Simulation summary

At the GGA-PBEsol level, Liᵢ⁰ in Al₂FeO₄ spinel (28 atoms/cell) shows a largest shift of a host atom of 1.220 Å. At the LDA level, a (100) slab of SnMg₂SiN₄ [I-4] (film 9.4 angstroms in thickness) shows an electron affinity of 5.43 eV.